Simulation summary

Crystal; Symmetry; Functional; Result
CdHg2S2Se; Cmc21; r²SCAN+D3(BJ); formation energy -0.43 eV per atom
BaAu2Zn2; I4/mmm; r²SCAN; "calculated density 9.610 g/cm³; average nearest-neighbour interatomic distance 2.808 Å; cell length a 4.527 Å; unit-cell edge length c 11.16 Å; avg. NN distance at the Zn site (4 neighbors) 2.632 Å"